Simulation summary

Within r2SCAN, the Ca-Ag compound CaAg₂ (space group Imma, #74) (remark: not checked against measurements) is found to have an open-sheet share of the Fermi surface area of 96 % and a closed electron pockets, proportion of FS area of 4 %.